Computed values

r2SCAN+rVV10 run on orthorhombic antipolar Hf₀.₅Zr₀.₅O₂ (space group No. 61, Pbca) containing dysprosium on 18.8% of its cation sites and charge-balancing oxygen vacancies on 4.69% of its O sites, stress-free, one quasi-random Hf13Zr13Dy6O61 cell (remark: the antipolar phase is strongly distorted; a more distorted form of the stress-free antipolar phase is lower) finished: mean Bader charge of Dy = 2.20 e, mean Bader charge of Hf = 2.72 e, mean Bader charge of Zr = 2.69 e, mean Bader charge of O = -1.37 e
r2SCAN+rVV10 run on Dy-substituted m-phase HfO₂ (P21/c) with a Dy cation fraction of 6.25% and a compensating O-vacancy fraction of 1.56%, stress-free, one quasi-random Hf30Dy2O63 cell finished: mean Bader charge of Dy = 2.20 e, mean Bader charge of Hf = 2.72 e, mean Bader charge of O = -1.36 e